A Ga atom (bonded to 5 O; to 4 O without the defect; 3.47 Å from the defect) at an O vacancy holding two H (charge +2; as one H on metal and a hydroxyl; the missing O was bonded to 1 Ga and 3 Zn; nearest metals Ga at 1.8 Å, Zn at 1.9 Å, Zn at 2.5 Å, Ga at 3.2 Å and Zn at 3.2 Å) in amorphous oxide of Ga and Zn in the atomic ratio 1:5 was studied in LAK on r2SCAN geometries (remark: such values missed their lab check; a learned potential made the glass), where its quadrupole coupling C_Q of ⁷¹Ga equals 9.3 MHz.